DFT results

| crystal | space group | system | functional | result |
|---|---|---|---|---|
| TaTiN2 (tantalum titanium nitride) | #31 | - | r2SCAN | DOS within ~0.2 eV of EF 0.468 states/eV per atom |
| SrNiRuGe2 | I-4m2 | -3% biaxial strain in the (001) plane | HSE06 | DOS within ~0.2 eV of EF 0.221 states/eV per atom; energy difference ΔE with respect to the unstrained lattice 20.25 meV per atom; average in-plane stress (tensile positive) -5.775 GPa |
| CdAlF6 (cadmium aluminum fluoride) | #166 | at the lattice parameters of CdTlF6 | r2SCAN | DOS within ~0.2 eV of EF 1.782 states/eV per atom |
| TiIrRhCd intermetallic | #216 | - | HSE12 | DOS within ~0.2 eV of EF 0.090 states/eV per atom |
| Pt2CuAl intermetallic | #225 | - | GAM | DOS within ~0.2 eV of EF 0.477 states/eV per atom; average band velocity magnitude at EF 6.164 10⁵ m/s; relative total energy (I4/mmm phase taken as zero) 21.95 meV per atom |
| TiCuAl4 | Cmmm | - | HSE06 | DOS within ~0.2 eV of EF 0.324 states/eV per atom |
| RhCuTe4 (rhodium copper telluride) | #10 | +0.8% [100] uniaxial strain | PBEsol | DOS within ~0.2 eV of EF 0.446 states/eV per atom; energy difference ΔE with respect to the unstrained lattice 0.317 meV per atom; applied uniaxial stress (σ > 0 for tension) 0.470 GPa |
| AuAg3 intermetallic | #187 | - | HSE06 | DOS within ~0.2 eV of EF 0.237 states/eV per atom; average band velocity magnitude at EF 14.55 10⁵ m/s |
| LiAg2Al intermetallic | #225 | - | r2SCAN | DOS within ~0.2 eV of EF 0.259 states/eV per atom; average band velocity magnitude at EF 12.76 10⁵ m/s; direction-averaged Drude plasma frequency 8.556 eV; orientation-averaged ρλ product 8.762 10⁻¹⁶ Ω m² |
| fluorite-type iron disilicide | - | ε_biax = -1% in the (111) plane | LDA | DOS within ~0.2 eV of EF 0.823 states/eV per atom; average band velocity magnitude at EF 4.207 10⁵ m/s; energy difference ΔE with respect to the unstrained lattice 1.494 meV per atom; average in-plane stress (tensile positive) -1.808 GPa |
| Mo2RhCo | Pmmm | - | LDA | DOS within ~0.2 eV of EF 0.656 states/eV per atom; average band velocity magnitude at EF 4.661 10⁵ m/s |
| L11 CuNi | #166 | - | r2SCAN | DOS within ~0.2 eV of EF 0.791 states/eV per atom; average band velocity magnitude at EF 4.006 10⁵ m/s; spin polarization near the Fermi level -53.14 %; maximum local spin moment 0.457 Bohr magnetons |